First-principles data

HSE06 run on RbGaCr2O8 in C2/m finished: unit-cell edge length a = 8.824 angstrom, b-axis lattice constant = 5.415 angstrom, unit-cell edge length c = 8.129 angstrom
HSE06 run on ordered CdSn0.5Si0.5As2(100) surface in I-4, t_film = 14.9 Å finished: IP = 5.02 eV